DFT results

With PBEsol, we obtain for the band of the Si-H stretch of SiH bonded to three Si (2 modes per cell) at the reacting site before the step Si-H* + SiMe3Cl → Si-SiMe3* + HCl on H-terminated Si(100)-(2×1) (one H per dimer atom) (simulation cell of 1.2 nm²) (remark: not checked against measurements) an IR band intensity per simulation cell (electric field along the surface normal) of 28 km/mol.

With PBEsol, we obtain for the band of the Si-O stretch of OH bonded to Si (mixed with the bend of OH bonded to Si; motion of the slab's own bonds; the higher in wavenumber of 2 such; one mode per cell) at the reacting site after the step O-H* + HfCl4 → O-HfCl3* + HCl on amorphous SiO2 with 4.1 OH/nm² (simulation cell of 1.5 nm²) (remark: not checked against measurements; one small patch, and a learned potential made the glass; the product may have lower forms; rough, from few k-points) an absolute IR intensity A per cell (E ∥ surface, both directions summed) of 4.6 km/mol.